Compound	Space group	Theory	Remark	Formation energy referenced to the P4/mmm phases of Sn₄SSe₂Te and Pb₄SSe₂Te [meV per atom]
tetragonal Pb₅Sn₃S₂Se₄Te₂	No. 139	PBEsol	doubtful: the cell and its end members may not have kept one structure	8.904